Q: What does transition-state theory on rev-vdW-DF2//r2SCAN+rVV10 (no better than guessing on published processes) give for the initial uptake of (1-ethyl-1,4-cyclohexadiene)(ethylbenzene)ruthenium with no inhibitor on bare TiN(100) compared with a-Si₃N₄ terminated by 4.3 NH₂ and 4.3 NH groups per nm² (precursor at 10 Pa) (remark: this method missed its lab check on sticking probabilities; first steps on ideal surfaces, not a film's selectivity; one patch of a glass that a learned potential made; the limits are for a further step that takes 1 s or no time; the slab has a lower form; this approach missed its lab check on selectivity; uptake on Si3N4 is rough; uptake on TiN(100) may be too low)?
A: The lower limit of log10(uptake rate on TiN(100) / uptake rate on Si₃N₄) at 150 °C is 5.5, the lower limit of log10(uptake rate on TiN(100) / uptake rate on Si₃N₄) at 250 °C is 4.7, the lower limit of log10(uptake rate on TiN(100) / uptake rate on Si₃N₄) at 350 °C is 4.2, the upper estimate of the log10 relative uptake rate, TiN (100) versus Si₃N₄, at 150 °C is 11.6, the upper estimate of the log10 relative uptake rate, TiN (100) versus Si₃N₄, at 250 °C is 8.9 and the upper estimate of the log10 relative uptake rate, TiN (100) versus Si₃N₄, at 350 °C is 7.2.